With r²SCAN+rVV10, we obtain for a freestanding HfO2 membrane with (101) faces and 8 cation layers, derived from the polar oIII polymorph (Pca2_1) (polar direction c, surface excess of 3 O per 36 Å² on each side, as peroxo species) (remark: not checked against measurements; it may have no barrier to the lower form; only metastable) a spacing between cation layers 1 and 2 (counted from the polarization's positive face) of 1.892 Å, a spacing between cation layers 2 and 3 (counted from the polarization's positive face) of 1.803 Å, a spacing between cation layers 3 and 4 (counted from the polarization's positive face) of 1.828 Å, a spacing between cation layers 4 and 5 (counted from the polarization's positive face) of 1.824 Å, a spacing between cation layers 5 and 6 (counted from the polarization's positive face) of 1.892 Å and a spacing between cation layers 6 and 7 (counted from the polarization's positive face) of 1.836 Å.